PBEsol on HSE06 geometries gives a gold-for-zirconium substitution (AuZr) in monoclinic zirconia (P2$_{1}$/c) (charge -2, spin 1/2, about C1 symmetry, nucleus: Zr with 7 O at 2.00 to 2.28 Å, 3.67 Å from the atom with the most spin) (remark: hardly checked against measurements for such a metal; the isotropic part is numerically unsure by about 3 MHz; the isotropic part lacks core polarization) an isotropic ⁹¹Zr hyperfine coupling a of -7.33 MHz.

r2SCAN on HSE06 geometries predicts that a complex of a scandium-for-hafnium substitution and a carbon-for-oxygen substitution (ScHf–CO) in ordered Hf$_{0.5}$Zr$_{0.5}$O$_{2}$ (Pc) (polar orthorhombic phase, Hf and Zr in alternate (001) planes, charge 0, spin 1/2, on the O site with 2 Hf and 1 Zr at a mean 2.11 Å, about C1 symmetry, nucleus: Zr with 6 O at 2.04 to 2.34 Å and 1 C at 2.36 Å, 2.36 Å from the atom with the most spin) (remark: this charge is never the stable one; the isotropic part is numerically unsure by about 3 MHz; the isotropic part lacks core polarization; in a test radical the isotropic part was over 25% off the all-electron value) has an isotropic ⁹¹Zr hyperfine coupling a of -72.3 MHz.